Calculated properties

At the transition-state theory on optB88-vdW//r²SCAN+rVV10 level, HfCl4 adsorbed on a full inhibitor layer of benzotriazole (bound by benzotriazole → C6H5N3*; 1.9 per nm²), less one molecule per cell, on clean (0001) surface of ruthenium (supercell area 1.57 nm², p_gas = 10 Pa) (remark: not checked against measurements; with estimated vibrations) shows a log10 of the equilibrium fractional coverage by the intact molecule, ignoring reactions (250 °C) of 0.0.
At the transition-state theory on HSE06-D3(BJ)//r²SCAN+rVV10 level, 1,3-diisopropylimidazol-2-ylidene adsorbed on model SiOCH: methylated a-SiO₂, 2.8 Si-CH₃ nm⁻², 1.4 OH nm⁻² (supercell area 1.45 nm², p_gas = 10 Pa) (remark: not checked against measurements; one patch of a glass that a learned potential made; the slab may have a lower form) shows a log10 of the equilibrium fractional coverage by the intact molecule, ignoring reactions (250 °C) of -6.0.
At the transition-state theory on r²SCAN+rVV10 level, tetrakis(dimethylamido)hafnium adsorbed on a full inhibitor layer of acetylacetone (enol) (bound by Hacac → C5H7O2* + ½ H2; 2.7 per nm²), less one molecule per cell, on clean (110) surface of tungsten (supercell area 1.48 nm², p_gas = 10 Pa) (remark: not checked against measurements; with estimated vibrations) shows a log10 of the equilibrium fractional coverage by the intact molecule, ignoring reactions (250 °C) of -7.2.
According to transition-state theory on r²SCAN+rVV10, Mo(CO)6 adsorbed on a full inhibitor layer of ethanol (bound by EtOH + OH* → C2H5O* + H2O; 5.4 per nm²) on amorphous Al₂O₃ surface with an OH density of 7.2 nm⁻² (supercell area 1.11 nm², p_gas = 10 Pa) (remark: not checked against measurements; one patch of a glass that a learned potential made; the slab has a lower form; with estimated vibrations) has a log10 of the equilibrium fractional coverage by the intact molecule, ignoring reactions (250 °C) of -7.7.
According to transition-state theory on optB88-vdW//r²SCAN+rVV10, tricarbonyl(trimethylenemethane)ruthenium adsorbed on a full inhibitor layer of butanoic acid (bound by nPrCOOH + NH2* → C4H7O2* + NH3; 4.3 per nm²) on a-Si₃N₄ with 4.3 NH₂/nm² and 4.3 NH/nm² (supercell area 1.16 nm², p_gas = 10 Pa) (remark: not checked against measurements; one patch of a glass that a learned potential made; the slab has a lower form; with estimated vibrations) has a log10 of the equilibrium fractional coverage by the intact molecule, ignoring reactions (250 °C) of -7.0.
At the transition-state theory on r²SCAN+rVV10 level, MoO2Cl2 adsorbed on a full inhibitor layer of butylphosphonic acid (bound by BuPO3H2 → PC4H10O3* + ½ H2; 5.4 per nm²), less one molecule per cell, on clean (111) surface of copper (supercell area 1.48 nm², p_gas = 10 Pa) (remark: not checked against measurements; the reference layer relaxed to a lower form; with estimated vibrations) shows a log10 of the equilibrium fractional coverage by the intact molecule, ignoring reactions (400 °C) of -9.3.
According to transition-state theory on r²SCAN+rVV10, tricarbonyl(trimethylenemethane)ruthenium adsorbed on a full inhibitor layer of pyrrole (bound by pyrrole → C4H4N* + ½ H2; 3.9 per nm²), less one molecule per cell, on bare TiN(100) (1.78 nm² cell, gas at 10 Pa) (remark: not checked against measurements; the inhibitors move aside, over an unknown barrier; with estimated vibrations) has a log10 of the equilibrium fractional coverage by the intact molecule, ignoring reactions (250 °C) of -2.2.
According to transition-state theory on rev-vdW-DF2//r²SCAN+rVV10, tetrakis(dimethylamido)hafnium adsorbed on a full inhibitor layer of aniline (bound by aniline + OH* → C6H6N* + H2O; 2.7 per nm²), less one molecule per cell, on Mo native oxide, modeled as a-MoO₃ with 4.1 OH/nm² (supercell area 1.46 nm², p_gas = 10 Pa) (remark: not checked against measurements; one patch of a glass that a learned potential made; with estimated vibrations) has a log10 of the equilibrium fractional coverage by the intact molecule, ignoring reactions (250 °C) of -3.4.
According to transition-state theory on r²SCAN+rVV10, tetrakis(dimethylamido)hafnium adsorbed on a full inhibitor layer of butanethiol (bound by BuSH → C4H9S* + ½ H2; 5.4 per nm²) on clean (111) surface of platinum (supercell area 1.67 nm², p_gas = 10 Pa) (remark: not checked against measurements; with estimated vibrations) has a log10 of the equilibrium fractional coverage by the intact molecule, ignoring reactions (250 °C) of -10.1.
At the transition-state theory on r²SCAN+rVV10 level, aniline adsorbed on bare tetragonal W2N(001), of the β-Mo2N type (supercell area 1.46 nm², p_gas = 10 Pa) (remark: not checked against measurements; the slab has a lower form) shows a log10 of the equilibrium fractional coverage by the intact molecule, ignoring reactions (250 °C) of 0.0.
At the transition-state theory on rev-vdW-DF2//r²SCAN+rVV10 level, MoCl5 adsorbed on a full inhibitor layer of isopropanol (bound by iPrOH → C3H7O* + ½ H2; 3.9 per nm²), less one molecule per cell, on clean (110) surface of molybdenum (supercell area 1.54 nm², p_gas = 10 Pa) (remark: not checked against measurements; the inhibitors move aside, over an unknown barrier; with estimated vibrations) shows a log10 of the equilibrium fractional coverage by the intact molecule, ignoring reactions (400 °C) of 0.0.
At the transition-state theory on optB88-vdW//r²SCAN+rVV10 level, MoCl5 adsorbed on a full inhibitor layer of acetylacetone (enol) (bound by Hacac → C5H7O2* + H*; 2.6 per nm²), less one molecule per cell, on bare TiSi₂(001) in the C54 phase (supercell area 1.57 nm², p_gas = 10 Pa) (remark: not checked against measurements; the slab has a lower form; with estimated vibrations) shows a log10 of the equilibrium fractional coverage by the intact molecule, ignoring reactions (400 °C) of 0.0.